*MoI2 → *MoI + *I over Mo(110) by r2SCAN+rVV10//rev-vdW-DF2 (remark: this method puts whole depositions too far uphill; a bond is so stretched that an adsorbate may be little more than its pieces) -> reaction energy at infinite separation of the adsorbed species -0.08 eV